Computed values

Q: What does GGA-PBEsol give for the (10-10) surface of SnGe (P63mc) (7.5 Å film, hydrogen-capped)?
A: The electron affinity is 3.7 eV.

Task: estimate the PBE0@PBE result for a (100) slab of MgZn$_{4}$S$_{5}$ (I$\bar{4}$) (12.8 Å film).
Answer: electron affinity 3.7 eV

Q: What does LDA give for a (110) slab of LaB$_{5}$C (P4mm) (5.9 Å film)?
A: The electron affinity is 4.8 eV.

Q: What does RPBE+D3(BJ) give for a two-dimensional (2D) nanosheet of Sb$_{4}$SeTe$_{5}$ (Cm) (1 layer) (remark: doubtful)?
A: The electron affinity is 4.3 eV.